We ran PBE0-D3(BJ) on the gas-phase reaction InMe3(C2H4) → InMe3 + C2H4 (remark: a ligand is only loosely held) and found that its r(In-C), leaving ligand, reactant geometry is 2.926 Å, its overall Wiberg-Mayer bond order between the leaving ligand and the rest of the complex is 0.19, its Bader charge of the leaving ligand in the reactant is 0.05 e and its ΔE_elec for dissociation into unrelaxed fragments is 36 kJ mol⁻¹.
We ran PBE0-D3(BJ) on the gas-phase reaction In(allyl) → In + allyl and found that its r(In-C), leaving ligand, reactant geometry is 2.539 Å, its overall Wiberg-Mayer bond order between the leaving ligand and the rest of the complex is 1.12, its Bader charge of the leaving ligand in the reactant is -0.52 e and its ΔE_elec for dissociation into unrelaxed fragments is 221 kJ mol⁻¹.